DFT results

rVV10 gives ScGe<sub>2</sub>SbTe<sub>5</sub> in P3m1, #156 (-1.6% biaxial strain parallel to (0001)) a strain normal to the (0001) plane of 1.314 %.
DFT-PBEsol gives In3AlSb4 in R3m (+1.5% biaxial strain in the (0001) plane) a strain normal to the (0001) plane of -0.895 %.
DFT-PBE predicts that ferroelectric lithium tantalate (+0.5% biaxial strain parallel to (0001)) has a strain normal to the (0001) plane of -0.295 %.
DFT-PBE gives InGaAl3N5 in R3m (+1% biaxial strain in the (0001) plane) a strain normal to the (0001) plane of -0.404 %.
DFT-PBEsol predicts that MoNbTaP<sub>3</sub> in P3m1, #156 (-1% biaxial strain parallel to (0001)) has a strain normal to the (0001) plane of 0.771 %.
DFT-PBE predicts that CrTi<sub>6</sub>C<sub>4</sub>Al in P-6m2, #187 (-0.5% biaxial strain parallel to (0001)) has a strain normal to the (0001) plane of 0.297 %.
PBE+D3(BJ) predicts that NbMoSe<sub>4</sub> in P-6m2, #187 (-1.6% biaxial strain parallel to (0001)) has a strain normal to the (0001) plane of 0.633 %.
DFT (LDA) gives MgZnSe2 in P63mc (+1.2% biaxial strain in the (0001) plane) a strain normal to the (0001) plane of -0.941 %.
DFT-PBE predicts that hexagonal zinc selenide (-3% biaxial strain parallel to (0001)) has a strain normal to the (0001) plane of 1.807 %.
DFT-PBE predicts that SiC<sub>4</sub> in R3m, #160 (-2% biaxial strain parallel to (0001)) has a strain normal to the (0001) plane of 0.390 %.
DFT-PBE gives Al2S3 in R-3c (-3% biaxial strain in the (0001) plane) a strain normal to the (0001) plane of 1.778 %.
DFT-PBE gives ZnCoO<sub>2</sub> in P3m1, #156 (+0.75% biaxial strain parallel to (0001)) (remark: not the ground state) a strain normal to the (0001) plane of -0.675 %.
DFT-PBEsol predicts that In<sub>3</sub>NAsSb in P3m1, #156 (+1.6% biaxial strain parallel to (0001)) has a strain normal to the (0001) plane of -1.069 %.
PBE+D3(BJ) predicts that tetradymite-type Sb<sub>2</sub>SeTe<sub>2</sub> in R-3m, #166 (+1.5% biaxial strain parallel to (0001)) has a strain normal to the (0001) plane of -1.653 %.
DFT (LDA) gives Cd2Zn3S3Se2 in R3m (+1.6% biaxial strain in the (0001) plane) a strain normal to the (0001) plane of -1.188 %.
DFT-PBEsol predicts that TiO2 in P3221 (-0.75% biaxial strain in the (0001) plane) has a strain normal to the (0001) plane of 0.991 %.
DFT-PBE predicts that Mn<sub>2</sub>Ti Laves phase (-2.4% biaxial strain parallel to (0001)) has a strain normal to the (0001) plane of 2.267 %.
DFT-PBEsol predicts that zinc silicon nitride in P3m1, #156 (+3.6% biaxial strain parallel to (0001)) has a strain normal to the (0001) plane of -1.608 %.
DFT-PBE gives PdBeF<sub>6</sub> in R-3, #148 (-3.6% biaxial strain parallel to (0001)) a strain normal to the (0001) plane of 2.344 %.
DFT-PBE gives CoAg2Cu in P-6m2 (+1% biaxial strain in the (0001) plane) a strain normal to the (0001) plane of -0.797 %.
DFT-PBEsol gives Ti6AlSiC4 in P-6m2 (-2.25% biaxial strain in the (0001) plane) a strain normal to the (0001) plane of 1.247 %.
DFT-PBE predicts that Cu<sub>6</sub>TeSe<sub>5</sub> in P3m1, #156 (-2% biaxial strain parallel to (0001)) has a strain normal to the (0001) plane of 1.156 %.
DFT-PBEsol gives wurtzite beryllium oxide (-0.5% biaxial strain parallel to (0001)) a strain normal to the (0001) plane of 0.185 %.
DFT-PBEsol predicts that V<sub>2</sub>Ta<sub>3</sub>Hf<sub>2</sub>C<sub>7</sub> in R3m, #160 (+1.2% biaxial strain parallel to (0001)) has a strain normal to the (0001) plane of -0.821 %.
DFT-PBEsol predicts that AlGaInN<sub>3</sub> in P3m1, #156 (-0.75% biaxial strain parallel to (0001)) has a strain normal to the (0001) plane of 0.418 %.
DFT (LDA) gives ordered MgSe<sub>0.25</sub>Te<sub>0.75</sub> in P3m1, #156 (-1.5% biaxial strain parallel to (0001)) a strain normal to the (0001) plane of 1.419 %.
DFT-PBEsol predicts that Ti3C2Si in P63/mmc (+1.6% biaxial strain in the (0001) plane) has a strain normal to the (0001) plane of -0.917 %.
DFT-PBEsol gives ordered Cd<sub>0.5</sub>Hg<sub>0.5</sub>S<sub>0.5</sub>Te<sub>0.5</sub> in P3m1, #156 (+1% biaxial strain parallel to (0001)) a strain normal to the (0001) plane of -0.812 %.
DFT-PBEsol gives hexagonal Rb3Sb in P63/mmc (-1.2% biaxial strain in the (0001) plane) a strain normal to the (0001) plane of 0.376 %.
DFT-r2SCAN gives TaWMoN3 in R3 (+1.5% biaxial strain in the (0001) plane) a strain normal to the (0001) plane of -0.884 %.
DFT-r2SCAN gives Sn<sub>2</sub>CuAu in R3, #146 (-1% biaxial strain parallel to (0001)) a strain normal to the (0001) plane of 0.712 %.
DFT-r2SCAN predicts that Sn<sub>6</sub>CuAu<sub>5</sub> in P-3m1, #164 (+0.8% biaxial strain parallel to (0001)) has a strain normal to the (0001) plane of -0.489 %.